First-principles data

crystal  case  theory  remark  stable charge state q at EF = EV (amorphous InGa₃Zn₂O₈) [e]  stable charge state at the CBM of amorphous InGa₃Zn₂O₈ [e]
interstitial O near the interface of amorphous Al2O3 on amorphous InGa3Zn2O8  2.4 Å into the amorphous Al2O3 from interface 1, bonded to 3 Al + 1 O at charge 0, bonded to 4 Al at charge -2  HISS  one site in one model; shallow levels aren't counted  0.00  -2